Simulation summary

DD-r2SCANH run on Al1 Be2 Li1 S4 (space group I-4, No. 82) finished: DD-r²SCANH direct–fundamental gap difference Eg,dir − Eg = 0.00 eV
r2SCAN+rVV10 run on Cr1 S4 Sn1 Tl1 (space group P2/m, No. 10) finished: formation energy per atom = -0.73 eV atom⁻¹